Computed values

the ordered SnS<sub>0.5</sub>Te<sub>0.5</sub> (010) surface (Cm, monoclinic) (6.4-Å-thick slab) was studied in PBE (remark: doubtful: it includes the strain energy of another functional's geometry), where its surface energy equals 0.3 J/m2.

the ordered NiGe<sub>0.5</sub>Si<sub>0.5</sub> (010) surface (Pmc2<sub>1</sub>, orthorhombic) (5.7-Å-thick slab) was studied in PBE, where its surface energy equals 1.9 J/m2.

Within PBEsol, the CuGaSSe (010) surface (Cc, monoclinic) (3.8-Å-thick slab) is found to have a surface energy of 0.4 J/m2.

The (001) surface of RhGe (Pnma) (9.7 Å film) was studied in CHGNet 0.3.0 (machine-learned potential), where its surface energy equals 0.8 J/m2.

the SnO<sub>2</sub> (100) surface (I-4, tetragonal) (10.0-Å-thick slab) was studied in r2SCAN (remark: doubtful: it includes the strain energy of another functional's geometry), where its surface energy equals 0.0 J/m2.

the InCu<sub>3</sub>O<sub>2</sub> (100) surface (P2, monoclinic) (9.1-Å-thick slab) was studied in MACE-MPA-0 (machine-learned potential), where its surface energy equals 0.4 J/m2.

the ordered Mg<sub>0.5</sub>Zn<sub>0.5</sub>F<sub>2</sub> (100) surface (Cmmm, orthorhombic) (12.9-Å-thick slab) was studied in LDA, where its surface energy equals 0.7 J/m2.

Within PBEsol, the B19 WIr (100) surface (Pmma, orthorhombic) (11.1-Å-thick slab) is found to have a surface energy of 3.0 J/m2.

Within r2SCAN, the B20 CoSi (001) surface (P2<sub>1</sub>3, cubic) (4.4-Å-thick slab) (remark: doubtful: it includes the strain energy of another functional's geometry) is found to have a surface energy of 2.0 J/m2.

Within RPBE, the hexagonal ReB<sub>2</sub> (10-10) surface (P6<sub>3</sub>/mmc, hexagonal) (10.1-Å-thick slab) (remark: doubtful: it includes the strain energy of another functional's geometry) is found to have a surface energy of 3.0 J/m2.

Within r2SCAN+D3(BJ)-ATM, the TaNbO<sub>5</sub> (010) surface (P2<sub>1</sub>/m, monoclinic) (5.7-Å-thick slab) is found to have a surface energy of 0.9 J/m2.

Within vdW-DF-C09, the HFeSe<sub>2</sub> (010) surface (Pnnm, orthorhombic) (5.9-Å-thick slab) (remark: doubtful: it includes the strain energy of another functional's geometry) is found to have a surface energy of 0.6 J/m2.

the Heusler ScCu<sub>2</sub>In (110) surface (Fm-3m, cubic) (8.9-Å-thick slab) was studied in PET-MAD-S 1.6 (machine-learned potential), where its surface energy equals 1.4 J/m2.

the ordered AlP<sub>0.5</sub>As<sub>0.5</sub> (11-20) surface (R3m, rhombohedral) (9.9-Å-thick slab) was studied in PET-OMAD-S+D3(BJ) (machine-learned potential), where its surface energy equals 1.2 J/m2.

Within MACE-MPA-0 (machine-learned potential), the Ni<sub>2</sub>SbTe<sub>2</sub> (11-20) surface (P6<sub>3</sub>/mmc, hexagonal) (7.8-Å-thick slab) is found to have a surface energy of 0.7 J/m2.

the LaRu<sub>2</sub>Si<sub>2</sub> (100) surface (I4/mmm, tetragonal) (6.3-Å-thick slab) was studied in PBE (remark: doubtful: it includes the strain energy of another functional's geometry), where its surface energy equals 2.0 J/m2.